{"formula": "La6N2O2Se3S", "sg": "Cm", "xc": "r2SCAN", "remark": "doubtful", "harmonic mean of the directional hole effective masses [m₀]": 1.535}
{"formula": "HfRb2Cl2I4", "sg": "C2/m", "xc": "WC", "harmonic mean of the directional hole effective masses [m₀]": 1.352}
{"formula": "CaO4Br2", "sg": "Ccce", "xc": "BLYP+D3(BJ)", "harmonic mean of the directional hole effective masses [m₀]": 2.818, "G_H [GPa]": 23.72, "VRH-averaged elastic modulus E [GPa]": 58.80, "Poisson's ratio from the Hill-averaged bulk and shear moduli": 0.239}
{"formula": "LiNa3Cl3Br", "sg": "P4/mmm", "xc": "BEEF-vdW", "harmonic mean of the directional hole effective masses [m₀]": 1.349, "G_H [GPa]": 16.29, "VRH-averaged elastic modulus E [GPa]": 40.25, "largest normal-mode wavenumber at the simulation cell's Brillouin-zone center [cm-1]": 254.9, "Poisson's ratio from the Hill-averaged bulk and shear moduli": 0.235, "longitudinal wave speed c_L in a polycrystal [km/s]": 4.456}
{"formula": "SnSrBaS4", "sg": "Ama2", "xc": "r2SCAN", "remark": "doubtful", "harmonic mean of the directional hole effective masses [m₀]": 0.781}
{"formula": "Zn2NaCsP2", "sg": "P-3m1", "xc": "PBEsol", "harmonic mean of the directional hole effective masses [m₀]": 0.201, "G_H [GPa]": 28.42, "VRH-averaged elastic modulus E [GPa]": 69.54, "elastic stiffness constant C11 [GPa]": 125.2, "elastic stiffness constant C12 [GPa]": 36.46}
{"formula": "HfCs2Cl2I4", "sg": "C2/m", "xc": "r2SCAN", "remark": "doubtful", "harmonic mean of the directional hole effective masses [m₀]": 1.480}
{"formula": "Cd2AsBr", "sg": "I-42d", "xc": "PBEsol", "harmonic mean of the directional hole effective masses [m₀]": 0.756, "G_H [GPa]": 9.38, "VRH-averaged elastic modulus E [GPa]": 25.82, "elastic stiffness constant C11 [GPa]": 38.56, "elastic stiffness constant C12 [GPa]": 31.66}
{"formula": "SnHfGe2O8", "sg": "Cmmm", "xc": "r2SCAN+SOC", "harmonic mean of the directional hole effective masses [m₀]": 1.564}
{"formula": "ZrSi4C5", "sg": "P3m1", "xc": "GFN1-xTB (tight binding)", "harmonic mean of the directional hole effective masses [m₀]": 1.306, "elastic stiffness constant C11 [GPa]": 335.7, "elastic stiffness constant C12 [GPa]": 111.0, "elastic stiffness constant C13 [GPa]": 80.22, "elastic stiffness constant C33 [GPa]": 335.9}
{"formula": "Ta2Zn3O8", "sg": "Cmce", "xc": "r2SCAN", "remark": "doubtful", "harmonic mean of the directional hole effective masses [m₀]": 2.669}
{"formula": "Mg2AlBiO6", "sg": "R3", "xc": "LDA", "remark": "doubtful", "harmonic mean of the directional hole effective masses [m₀]": 1.919}
{"formula": "TaPb2ScO6", "sg": "Amm2", "xc": "LDA", "harmonic mean of the directional hole effective masses [m₀]": 0.545}
{"formula": "Cu3ScAl2O6", "sg": "C2/m", "xc": "HLE16", "remark": "doubtful", "harmonic mean of the directional hole effective masses [m₀]": 2.765}
{"formula": "NaCP", "sg": "Cc", "xc": "HSE06", "harmonic mean of the directional hole effective masses [m₀]": 3.113}
{"formula": "strontium zincate", "sg": "P3121", "xc": "r2SCAN", "harmonic mean of the directional hole effective masses [m₀]": 2.452}
{"formula": "BeSiP2", "sg": "Pna21", "xc": "r2SCAN", "harmonic mean of the directional hole effective masses [m₀]": 0.389}
{"formula": "HfMg4GeO8", "sg": "F-43m", "xc": "r2SCAN", "remark": "doubtful", "harmonic mean of the directional hole effective masses [m₀]": 2.842}
{"formula": "SnHf2S3Se3", "sg": "P3m1", "xc": "r2SCAN", "harmonic mean of the directional hole effective masses [m₀]": 0.288}
{"formula": "HgCdPdRb2Cl8", "sg": "Cm", "xc": "WC", "harmonic mean of the directional hole effective masses [m₀]": 2.832}
{"formula": "Ca3NF3", "sg": "P21/m", "xc": "PBEsol+D3", "remark": "doubtful", "harmonic mean of the directional hole effective masses [m₀]": 1.590}
{"formula": "BaBi2ZrO6", "sg": "R-3", "xc": "SCAN+rVV10", "remark": "doubtful", "harmonic mean of the directional hole effective masses [m₀]": 1.402}
{"formula": "Na2ZrBr6", "sg": "Fm-3m", "xc": "rev-vdW-DF2", "remark": "doubtful", "harmonic mean of the directional hole effective masses [m₀]": 1.097}
{"formula": "Al3PAs2", "sg": "I-4m2", "xc": "SG4", "harmonic mean of the directional hole effective masses [m₀]": 0.267, "G_H [GPa]": 40.13, "VRH-averaged elastic modulus E [GPa]": 102.9, "elastic stiffness constant C11 [GPa]": 141.0, "elastic stiffness constant C12 [GPa]": 35.14}
{"formula": "beryllium peroxide", "sg": "Pa-3", "xc": "r2SCAN+D3(BJ)", "remark": "doubtful", "harmonic mean of the directional hole effective masses [m₀]": 1.079}
{"formula": "Mo2GaInO8", "sg": "P-3m1", "xc": "TM", "harmonic mean of the directional hole effective masses [m₀]": 1.787}
{"formula": "In2Ag2TeSe3", "sg": "C2", "xc": "r2SCAN", "harmonic mean of the directional hole effective masses [m₀]": 0.157, "largest normal-mode wavenumber at the simulation cell's Brillouin-zone center [cm-1]": 202.7, "alloy formation enthalpy from the I-42d parent compounds AgInTe2 and AgInSe2 [meV/atom]": 6.780}
{"formula": "ScYF6", "sg": "Fm-3m", "xc": "r2SCAN+D3(BJ)-ATM", "remark": "doubtful", "harmonic mean of the directional hole effective masses [m₀]": 3.998}
{"formula": "In3ScZn2O8", "sg": "R-3m", "xc": "PBEsol", "harmonic mean of the directional hole effective masses [m₀]": 1.256, "G_H [GPa]": 61.98, "VRH-averaged elastic modulus E [GPa]": 163.7, "elastic stiffness constant C11 [GPa]": 246.2, "elastic stiffness constant C12 [GPa]": 115.0}
{"formula": "AuLu2LiO2Te2", "sg": "P-4m2", "xc": "revTPSS", "remark": "doubtful", "harmonic mean of the directional hole effective masses [m₀]": 0.411}
{"formula": "TiNaRb2OF5", "sg": "I4mm", "xc": "PBEsol", "remark": "doubtful", "harmonic mean of the directional hole effective masses [m₀]": 3.998}
{"formula": "SrMgSF2", "sg": "P4mm", "xc": "PBEsol", "remark": "doubtful", "harmonic mean of the directional hole effective masses [m₀]": 0.814}